Q: What does DFT-PBEsol give for ZrScP (P4/nmm)?
A: The basal-plane ρλ is 10.96 10⁻¹⁶ Ω m², the ρ0λ along c is 21.05 10⁻¹⁶ Ω m², the νH is 0.288, the polycrystalline longitudinal elastic wave velocity vl is 6.105 km/s, the shear sound speed (polycrystalline) is 3.329 km/s and the θD^el is 418.7 K.

Q: What does DFT-HSE06 give for Sc2TiN (Immm) (remark: doubtful: it includes the strain energy of another functional's geometry)?
A: The ΔEf is -1.02 eV atom⁻¹.

Task: estimate the r²SCAN+rVV10 result for ordered Ga₀.₆₂₅In₀.₃₇₅N (P3m1).
Answer: CBM effective mass 0.11 m_0

Q: What does HSE06+D3(BJ) give for GaHgSTe (P3̄m1)?
A: The electronic density of states near the Fermi level (within about 0.2 eV) is 0.181 states/eV per atom.

Task: estimate the SevenNet-0 (machine-learned potential) result for Ag₂ScLaF₈ (I4/mmm) (remark: doubtful: the cell and its end members may not have kept one structure).
Answer: energy of mixing ΔE_mix (reference states: LaAgF₄ and ScAgF₄, both in space group P4/mmm) 9.324 meV per atom

Task: estimate the PET-MAD-S 1.6 (machine-learned potential) result for YLaAg (Cmcm).
Answer: V/N 28.6 A^3/atom

Task: estimate the GFN1-xTB (tight binding) result for AlGa₂InP₄ (P4̄2m) (+1% biaxial strain in the (001) plane, other dimensions held).
Answer: E_strain 2.214 meV per atom and average of the two in-plane principal stresses (tension taken as positive) 1.512 GPa

Q: What does DFT-HSE06 give for half-Heusler BiPtEr (+2% biaxial strain in the (001) plane)?
A: The net magnetization is 1.00 μ_B/atom.

Task: estimate the r²SCAN+D4 result for Bi₂Sr₂O₇ (Imma) (+0.5% biaxial strain in the (010) plane).
Answer: E_strain 0.470 meV per atom and average of the two in-plane principal stresses (tension taken as positive) 0.994 GPa

Task: estimate the QSGW result for SnSrN₂O₈ (C2/m).
Answer: calculated minimum direct band gap 6.587 eV

Task: estimate the PET-OMat-S (machine-learned potential) result for PtPdMg₂Sr₂Si₄ (C222).
Answer: ΔEf -0.59 eV atom⁻¹

Task: estimate the AM05 result for SrNiRuGe2 (I-4m2).
Answer: V/N 18.0 A^3/atom